compound	case	functional	remark	out-of-plane IR intensity per cell [km/mol]
OH-terminated α-cristobalite SiO₂(101) with 4.9 single Si-OH groups per nm²	band of the Si-O stretch of OH bonded to Si (mixed with the bend of OH bonded to Si; the lower in wavenumber of 2 such; one mode per cell) at the reacting site after the step O-MoCl4* + BEt3 → O-MoEtCl3* + BEt2Cl (earlier: MoCl5 binds at O-H and loses Cl as HCl), 1.6 nm² per periodic cell	rev-vdW-DF2	not checked against measurements; the product may have lower forms	0.8